{"compound": "monoclinic MoReS3Se", "space_group": "Cm, No. 8", "system": "two-dimensional crystal, N = 2 layers", "method": "r²SCAN+SOC", "remark": "doubtful", "WF [eV]": 4.28}